Compound & Symmetry & Method & Result \\
\hline
SnInIr2Mg4 & P-6m2 & r²SCAN & d_NN(Ir–In) 2.64 Å; d_NN(Ir–Sn) 2.64 Å; d_NN(Mg–Ir) 2.74 Å \\
C8H6Br3NO & Pca21 & r²SCAN+rVV10 & d_NN(H–N) 1.02 Å; d_NN(C–H) 1.08 Å; d_NN(C–O) 1.22 Å; C–C nearest-neighbor distance 1.39 Å; d_NN(C–Br) 1.94 Å \\
Bi3Au8Ba3 & C2/m & r²SCAN+rVV10 & Au–Au nearest-neighbor distance 2.76 Å; d_NN(Au–Bi) 2.84 Å; d_NN(Ba–Au) 3.22 Å \\
Tc2LiBr8 & P1 & r²SCAN+rVV10 & d_NN(Tc–Br) 2.45 Å; d_NN(Li–Br) 2.56 Å \\
ordered Ta2.5Nb0.5Mo2 & P4/mmm & r²SCAN & d_NN(Ta–Mo) 2.76 Å; d_NN(Ta–Nb) 2.87 Å \\
Pd3RhLa2As4 & P-4m2 & r²SCAN & d_NN(Pd–As) 2.49 Å; d_NN(Rh–As) 2.55 Å; d_NN(La–As) 3.32 Å \\
Rb3AsS4 & I-43m & r²SCAN+rVV10 & d_NN(As–S) 2.19 Å; d_NN(Rb–S) 3.22 Å \\
Y2Ni3PtSi4 & P-4m2 & r²SCAN & d_NN(Ni–Si) 2.28 Å; d_NN(Pt–Si) 2.41 Å; d_NN(Y–Si) 3.02 Å \\
In2Au2Ca & Pnma & r²SCAN & d_NN(Au–In) 2.69 Å; d_NN(Ca–Au) 3.14 Å \\
CeCaO2Te & I4mm & r²SCAN & d_NN(Ce–O) 2.22 Å; d_NN(Ca–O) 2.32 Å; d_NN(Ce–Te) 3.47 Å \\
RbBr2Cl4 & I-42d & r²SCAN+rVV10 & d_NN(Br–Cl) 2.35 Å; d_NN(Rb–Cl) 3.31 Å \\
Sn2Tl2S5 & C2/c & r²SCAN+rVV10 & d_NN(Sn–S) 2.43 Å; d_NN(Tl–S) 3.07 Å \\
C13H11Cl2N2Sb & P21/m & r²SCAN+rVV10 & d_NN(H–C) 1.08 Å; d_NN(N–C) 1.33 Å; C–C nearest-neighbor distance 1.36 Å; d_NN(C–Sb) 2.14 Å; d_NN(H–Cl) 2.55 Å \\
TiUK2Te4 & P2/m & r²SCAN+rVV10 & d_NN(Ti–Te) 2.94 Å; d_NN(U–Te) 3.07 Å; d_NN(K–Te) 3.39 Å \\
ZnFeLa2N & P4/mmm & r²SCAN & d_NN(Fe–N) 1.84 Å; d_NN(La–N) 2.66 Å; d_NN(La–Zn) 3.23 Å \\
RhY2B10 & Pbam & r²SCAN & B–B nearest-neighbor distance 1.65 Å; d_NN(Rh–B) 2.19 Å; d_NN(Y–B) 2.86 Å \\